DFT results

Q: What does HSE06+D3 give for HfS₂Br₂ in C2/m, monoclinic?
A: The computed smallest direct gap is 2.633 eV.